Within transition-state theory on rev-vdW-DF2//r2SCAN+rVV10 (no better than guessing on published processes), the initial uptake of bis(ethylcyclopentadienyl)ruthenium after the inhibitor acetylacetone (enol) (100 Pa; a full layer wherever it stays) on bare Ru(0001) versus amorphous Si3N4 with 4.3 NH2 and 4.3 NH per nm² (precursor at 10 Pa) (remark: this method missed its lab check on sticking probabilities; first steps on ideal surfaces, not a film's selectivity; one patch of a glass that a learned potential made; the slab has a lower form; this approach missed its lab check on selectivity; uptake on Ru(0001) is rough; uptake on Si3N4 is rough) is found to have a log10 of the uptake rate ratio of Ru(0001) to Si3N4 at 150 °C of 19.0, a log10 of the uptake rate ratio of Ru(0001) to Si3N4 at 250 °C of 15.3 and a log10 of the uptake rate ratio of Ru(0001) to Si3N4 at 350 °C of 12.8.